Q: What does transition-state theory on r2SCAN+rVV10 give for the reaction Si2H6(g) + H* → Si2H5* + H2(g) (exchange with a surface group; the molecule's Si atom gives one of its own H atoms to the leaving group, and takes the surface's) at a surface Si atom on H-covered Si(110) (1.25 nm² cell) (remark: not checked against measurements)?
A: The base-10 logarithm of the per-site rate (s⁻¹, per free site) of barrier crossing from the gas at 1 Torr and 400 °C is -10.4, the base-10 logarithm of the per-site rate (s⁻¹, per free site) of barrier crossing from the gas at 1 Torr and 600 °C is -7.0, the base-10 logarithm of the per-site rate (s⁻¹, per free site) of barrier crossing from the gas at 1 Torr and 800 °C is -4.9, the base-10 logarithm of the per-site rate (s⁻¹, per free site) of barrier crossing from the gas at 1 Torr and 1000 °C is -3.4 and the log10 k_ads→TS (k in s⁻¹) at 400 °C is -2.0.

Q: What does transition-state theory on HSE06-D3(BJ)//r2SCAN+rVV10 give for the reaction SiHCl3(g) → SiHCl2* + Cl* (dissociative adsorption; the two halves go to the two atoms of one dimer) at whichever two nearby dimer atoms give the lowest path (bare Ge and bare Ge) on clean Ge(001)-(2×1) surface, εxx = εyy = −1.5% (2.48 nm² cell) (remark: r2SCAN+rVV10 missed its lab check on barriers)?
A: The base-10 logarithm of the per-site rate (s⁻¹, per free site) of barrier crossing from the gas at 1 Torr and 300 °C is 1.6, the base-10 logarithm of the per-site rate (s⁻¹, per free site) of barrier crossing from the gas at 1 Torr and 400 °C is 1.5, the base-10 logarithm of the per-site rate (s⁻¹, per free site) of barrier crossing from the gas at 1 Torr and 500 °C is 1.5, the log10 k_ads→TS (k in s⁻¹) at 300 °C is 8.5, the log10 k_ads→TS (k in s⁻¹) at 400 °C is 8.9 and the log10 k_ads→TS (k in s⁻¹) at 500 °C is 9.3.

Task: estimate the transition-state theory on r2SCAN+rVV10 result for the reaction SiH3CH3(g) → SiH3* + CH3* (dissociative adsorption; SiH3 goes to the Ge atom and CH3 to the Si atom) at neighbouring atoms of two dimers in one row (bare Si and bare Ge) on otherwise H-passivated Si(001)-2×1 surface (2.36 nm² cell) (remark: this method missed its lab check on barriers).
Answer: base-10 logarithm of the per-site rate (s⁻¹, per free site) of barrier crossing from the gas at 1 Torr and 400 °C -3.3, base-10 logarithm of the per-site rate (s⁻¹, per free site) of barrier crossing from the gas at 1 Torr and 600 °C -2.1, base-10 logarithm of the per-site rate (s⁻¹, per free site) of barrier crossing from the gas at 1 Torr and 800 °C -1.3, base-10 logarithm of the per-site rate (s⁻¹, per free site) of barrier crossing from the gas at 1 Torr and 1000 °C -0.8, log10 k_ads→TS (k in s⁻¹) at 400 °C 4.0 and log10 k_ads→TS (k in s⁻¹) at 600 °C 5.9

Q: What does transition-state theory on rev-vdW-DF2//r2SCAN+rVV10 give for the ligand transfer F* + BCl3 → Cl* + BFCl2, which hands Cl to a top Si atom (originally bonded to 3 O and 1 F) on a-SiO2 with 4.1 F/nm² (1.45 nm² cell) (remark: r2SCAN+rVV10 missed its lab check on barriers; one patch of a glass that a learned potential made)?
A: The log10 of the rate per empty site in s⁻¹ for gas-phase reactant at 1 Torr crossing the barrier at 150 °C is -13.6, the log10 of the rate per empty site in s⁻¹ for gas-phase reactant at 1 Torr crossing the barrier at 250 °C is -10.8, the log10 of the rate per empty site in s⁻¹ for gas-phase reactant at 1 Torr crossing the barrier at 350 °C is -8.9, the log10 k_ads→TS (s⁻¹) at 150 °C, adsorbed state as reactant is -6.7, the log10 k_ads→TS (s⁻¹) at 250 °C, adsorbed state as reactant is -3.3 and the log10 k_ads→TS (s⁻¹) at 350 °C, adsorbed state as reactant is -0.9.

Q: What does transition-state theory on ωB97M-V//r2SCAN+rVV10 give for the ligand transfer F* + BCl3 → Cl* + BFCl2, which hands Cl to a top Sn atom (originally bonded to 6 F) on SnF4(001) surface (1.65 nm² cell) (remark: r2SCAN+rVV10 missed its lab check on barriers)?
A: The log10 of the rate per empty site in s⁻¹ for gas-phase reactant at 1 Torr crossing the barrier at 150 °C is -2.4, the log10 of the rate per empty site in s⁻¹ for gas-phase reactant at 1 Torr crossing the barrier at 250 °C is -1.8, the log10 of the rate per empty site in s⁻¹ for gas-phase reactant at 1 Torr crossing the barrier at 350 °C is -1.4, the log10 k_ads→TS (s⁻¹) at 150 °C, adsorbed state as reactant is 5.6, the log10 k_ads→TS (s⁻¹) at 250 °C, adsorbed state as reactant is 6.7 and the log10 k_ads→TS (s⁻¹) at 350 °C, adsorbed state as reactant is 7.4.

Q: What does transition-state theory on r2SCAN+rVV10 give for the reaction O-H* + MoO2Cl2 → O-MoO2Cl* + HCl (first ligand exchange) on hydroxylated rutile SnO2 (110) surface with terminal and bridging OH densities of 4.7 and 4.7 nm⁻² respectively (1.29 nm² cell) (remark: this method missed its lab check on barriers; sensitive to the slab's thickness)?
A: The base-10 logarithm of the per-site rate (s⁻¹, per free site) of barrier crossing from the gas at 1 Torr and 200 °C is 4.1, the base-10 logarithm of the per-site rate (s⁻¹, per free site) of barrier crossing from the gas at 1 Torr and 300 °C is 3.5, the base-10 logarithm of the per-site rate (s⁻¹, per free site) of barrier crossing from the gas at 1 Torr and 400 °C is 3.1, the log10 k_ads→TS (k in s⁻¹) at 100 °C is 4.9, the log10 k_ads→TS (k in s⁻¹) at 200 °C is 6.8 and the log10 k_ads→TS (k in s⁻¹) at 300 °C is 8.0.

Q: What does transition-state theory on HSE06-D3(BJ)//r2SCAN+rVV10 give for the reaction CH3Cl(g) → CH3* + Cl* (dissociative adsorption; CH3 goes to the C atom and Cl to the Si atom) at an atom of a step's edge and a top atom bonded to it (bare Si and bare C) on 4H-SiC(000-1) with bilayer-height steps and H termination away from the reaction site (2.62 nm² cell) (remark: r2SCAN+rVV10 missed its lab check on barriers)?
A: The base-10 logarithm of the per-site rate (s⁻¹, per free site) of barrier crossing from the gas at 1 Torr and 1100 °C is 2.0, the base-10 logarithm of the per-site rate (s⁻¹, per free site) of barrier crossing from the gas at 1 Torr and 1350 °C is 2.4, the base-10 logarithm of the per-site rate (s⁻¹, per free site) of barrier crossing from the gas at 1 Torr and 1600 °C is 2.7, the log10 k_ads→TS (k in s⁻¹) at 1100 °C is 10.1, the log10 k_ads→TS (k in s⁻¹) at 1350 °C is 10.7 and the log10 k_ads→TS (k in s⁻¹) at 1600 °C is 11.1.

Task: estimate the transition-state theory on r2SCAN+rVV10 result for the etch step CHF3(g) → CHF2 (on 1 O and 1 Ti) + F (on 1 Ti) (CHF3 breaking its C-F bond) on pristine anatase TiO2(101) (1.16 nm² cell) (remark: not checked against measurements).
Answer: log10 of the rate per empty site in s⁻¹ for gas-phase reactant at 1 Torr crossing the barrier at 25 °C -16.9, log10 of the rate per empty site in s⁻¹ for gas-phase reactant at 1 Torr crossing the barrier at 250 °C -9.0, log10 of the rate per empty site in s⁻¹ for gas-phase reactant at 1 Torr crossing the barrier at 600 °C -4.5, log10 k_ads→TS (s⁻¹) at 25 °C, adsorbed state as reactant -14.2, log10 k_ads→TS (s⁻¹) at 250 °C, adsorbed state as reactant -2.9 and log10 k_ads→TS (s⁻¹) at 600 °C, adsorbed state as reactant 3.1

Q: What does transition-state theory on ωB97M-V//r2SCAN+rVV10 give for the reaction NH3(g) + H* → NH2* + H2(g) (exchange with a surface group; the molecule's H atom bonds to the surface group's H atom, and the rest of the molecule stays on the surface) at a surface Ga atom on otherwise clean GaN(10-10) (1.32 nm² cell) (remark: not checked against measurements)?
A: The base-10 logarithm of the per-site rate (s⁻¹, per free site) of barrier crossing from the gas at 1 Torr and 700 °C is 2.3, the base-10 logarithm of the per-site rate (s⁻¹, per free site) of barrier crossing from the gas at 1 Torr and 900 °C is 2.5, the base-10 logarithm of the per-site rate (s⁻¹, per free site) of barrier crossing from the gas at 1 Torr and 1100 °C is 2.8, the log10 k_ads→TS (k in s⁻¹) at 700 °C is 4.9, the log10 k_ads→TS (k in s⁻¹) at 900 °C is 6.5 and the log10 k_ads→TS (k in s⁻¹) at 1100 °C is 7.7.

Q: What does transition-state theory on rev-vdW-DF2//r2SCAN+rVV10 give for the ligand transfer F* + HBr → Br* + HF, which hands Br to the added Al atom (originally bonded to 5 F) on α-AlF3(01-12) with one added AlF3 unit (1.92 nm² cell) (remark: r2SCAN+rVV10 missed its lab check on barriers; the barrier may be largely the molecule's release from another site)?
A: The log10 of the rate per empty site in s⁻¹ for gas-phase reactant at 1 Torr crossing the barrier at 150 °C is -5.0, the log10 of the rate per empty site in s⁻¹ for gas-phase reactant at 1 Torr crossing the barrier at 250 °C is -3.6, the log10 of the rate per empty site in s⁻¹ for gas-phase reactant at 1 Torr crossing the barrier at 350 °C is -2.6, the log10 k_ads→TS (s⁻¹) at 150 °C, adsorbed state as reactant is -3.6, the log10 k_ads→TS (s⁻¹) at 250 °C, adsorbed state as reactant is -0.3 and the log10 k_ads→TS (s⁻¹) at 350 °C, adsorbed state as reactant is 1.9.

Task: estimate the transition-state theory on rev-vdW-DF2//r2SCAN+rVV10 result for the ligand transfer F* + Al(CH3)3 → CH3* + AlF(CH3)2, which hands CH3 to a top Hf atom (originally bonded to 5 F and 1 O) on a-HfO2 with 6.7 F/nm² (1.19 nm² cell) (remark: r2SCAN+rVV10 missed its lab check on barriers; a higher saddle may lie on the way; a lower path may exist; one patch of a glass that a learned potential made; the products lie above the transition state; the surface is metastable, as it has a lower form).
Answer: log10 of the rate per empty site in s⁻¹ for gas-phase reactant at 1 Torr crossing the barrier at 150 °C 1.1, log10 of the rate per empty site in s⁻¹ for gas-phase reactant at 1 Torr crossing the barrier at 250 °C 0.5, log10 of the rate per empty site in s⁻¹ for gas-phase reactant at 1 Torr crossing the barrier at 350 °C 0.2, log10 k_ads→TS (s⁻¹) at 150 °C, adsorbed state as reactant 4.2, log10 k_ads→TS (s⁻¹) at 250 °C, adsorbed state as reactant 5.7 and log10 k_ads→TS (s⁻¹) at 350 °C, adsorbed state as reactant 6.7